DFT results

hydroxylated hexagonal La₂O₃(0001) (10.0 OH/nm²), (dimethylamino)trimethylsilane adsorbed, 1.20 nm² surface unit cell; HSE06-D3(BJ)//r²SCAN+rVV10 (remark: not checked against measurements; the slab has a lower form; the surface has many forms, and lower ones may exist); molecular adsorption energy, E(surface + molecule) − E(surface) − E(molecule): -0.97 eV
amorphous Al₂O₃ film surface with an areal OH density of 7.2/nm², dicarbonyl(methylcyclopentadienyl)(nitrosyl)molybdenum adsorbed, 1.11 nm² surface unit cell; rev-vdW-DF2//r²SCAN+rVV10 (remark: not checked against measurements; one patch of a glass that a learned potential made; the slab has a lower form); molecular adsorption energy, E(surface + molecule) − E(surface) − E(molecule): -0.94 eV